{"formula": "lead bismuth tantalum oxide Pb2BiTaO6", "sg": "Amm2", "case": "shear strain of +3.38% between the [001] and [100] directions", "xc": "SevenNet-0+D3(BJ) (machine-learned potential)", "E_strain [meV atom⁻¹]": 0.190, "shear component of the stress tensor [GPa]": 0.154}
{"formula": "Cu-Ag-Sn compound Cu2AgSn", "sg": "Fm-3m", "case": "shear strain of +3% between the [110] and [001] directions", "xc": "MACE-MPA-0 (machine-learned potential)", "E_strain [meV atom⁻¹]": 2.154, "shear component of the stress tensor [GPa]": 1.432}
{"formula": "LaYO3", "sg": "P3m1", "case": "+2% biaxial strain in the (0001) plane", "xc": "PBEsol", "E_strain [meV atom⁻¹]": 8.809, "avg. in-plane stress (+ = tension) [GPa]": 4.842}
{"formula": "molybdic anhydride-II", "case": "+0.8% [010] uniaxial strain", "xc": "rVV10", "E_strain [meV atom⁻¹]": 0.528, "uniaxial stress σ (positive in tension) [GPa]": 1.694}
{"formula": "NaLi2H3", "sg": "P-3m1", "case": "+2% uniaxial strain along [11-20], other dimensions held", "xc": "PBE", "E_strain [meV atom⁻¹]": 0.848, "uniaxial stress σ (positive in tension) [GPa]": 1.320}
{"formula": "sodium lanthanum tin oxide NaLaSn2O6", "sg": "I-42m", "case": "ε_biax = +2% in the (110) plane", "xc": "PBEsol", "remark": "doubtful", "E_strain [meV atom⁻¹]": 8.971}
{"formula": "ordered Ta0.5Nb0.5N", "sg": "Imm2", "case": "ε_biax = +2.4% in the (001) plane", "xc": "PET-OMat-S (machine-learned potential)", "E_strain [meV atom⁻¹]": 27.87, "avg. in-plane stress (+ = tension) [GPa]": 16.12}
{"formula": "Ni-Cu compound Ni3Cu5", "sg": "Cm", "case": "ε_biax = +0.75% in the (001) plane", "xc": "EAM (force field)", "E_strain [meV atom⁻¹]": 0.788, "avg. in-plane stress (+ = tension) [GPa]": 1.418}
{"formula": "ordered Ga0.5Al1.5O3", "sg": "R3", "case": "+3% [0001] uniaxial strain", "xc": "PBEsol", "E_strain [meV atom⁻¹]": 9.015, "uniaxial stress σ (positive in tension) [GPa]": 11.29}
{"formula": "WTi3Si2Ge2", "sg": "Pm", "case": "-3.6% biaxial strain in the (001) plane", "xc": "PET-OMat-S (machine-learned potential)", "E_strain [meV atom⁻¹]": 34.01, "avg. in-plane stress (+ = tension) [GPa]": -11.19}
{"formula": "Mg2O6SiSn", "sg": "R3", "case": "ε_biax = +3% in the (0001) plane", "xc": "SevenNet-0 (machine-learned potential)", "E_strain [meV atom⁻¹]": 22.27, "avg. in-plane stress (+ = tension) [GPa]": 11.22}
{"formula": "Ta-W-Co compound TaWCo6", "sg": "P4/mmm", "case": "-3.6% [110] uniaxial strain", "xc": "EAM (force field)", "E_strain [meV atom⁻¹]": 7.378, "uniaxial stress σ (positive in tension) [GPa]": -6.213}